First-principles data

According to DFT-r2SCAN, Sc8RhAg2 (C2/m) has a mean atoms-in-molecules (AIM) basin volume for Sc of 14.6 Å3, a mean atoms-in-molecules (AIM) basin volume for Rh of 42.2 Å3 and a mean atoms-in-molecules (AIM) basin volume for Ag of 38.7 Å3. According to DFT-r2SCAN, Ba5PdAu intermetallic (No. 15) has a mean atoms-in-molecules (AIM) basin volume for Ba of 50.0 Å3, a mean atoms-in-molecules (AIM) basin volume for Pd of 47.1 Å3 and a mean atoms-in-molecules (AIM) basin volume for Au of 57.3 Å3. At the r²SCAN+rVV10 level, CsBaPSe4 (No. 11) shows a mean atoms-in-molecules (AIM) basin volume for Cs of 39.1 Å3, a mean atoms-in-molecules (AIM) basin volume for Ba of 27.2 Å3, a mean atoms-in-molecules (AIM) basin volume for P of 14.5 Å3 and a mean atoms-in-molecules (AIM) basin volume for Se of 36.9 Å3. At the r²SCAN+rVV10 level, KAuThSe3 (potassium gold thorium selenide) (No. 63) shows a mean atoms-in-molecules (AIM) basin volume for K of 21.1 Å3, a mean atoms-in-molecules (AIM) basin volume for Au of 24.3 Å3, a mean atoms-in-molecules (AIM) basin volume for Th of 21.3 Å3 and a mean atoms-in-molecules (AIM) basin volume for Se of 33.2 Å3. At the DFT-r2SCAN level, TcAl12 intermetallic (No. 204) shows a mean atoms-in-molecules (AIM) basin volume for Tc of 37.5 Å3 and a mean atoms-in-molecules (AIM) basin volume for Al of 14.3 Å3. According to r²SCAN+rVV10, Ba2InSbS5 (Cmc21) has a mean atoms-in-molecules (AIM) basin volume for Ba of 26.0 Å3, a mean atoms-in-molecules (AIM) basin volume for In of 18.2 Å3, a mean atoms-in-molecules (AIM) basin volume for Sb of 20.9 Å3 and a mean atoms-in-molecules (AIM) basin volume for S of 30.0 Å3. According to r²SCAN+U, Ce2Br5F2 (No. 65) has a mean atoms-in-molecules (AIM) basin volume for Ce of 18.6 Å3, a mean atoms-in-molecules (AIM) basin volume for Br of 39.5 Å3 and a mean atoms-in-molecules (AIM) basin volume for F of 18.0 Å3. According to DFT-r2SCAN, Ta5Si3B (No. 193) has a mean atoms-in-molecules (AIM) basin volume for Ta of 13.8 Å3, a mean atoms-in-molecules (AIM) basin volume for Si of 16.9 Å3 and a mean atoms-in-molecules (AIM) basin volume for B of 11.0 Å3.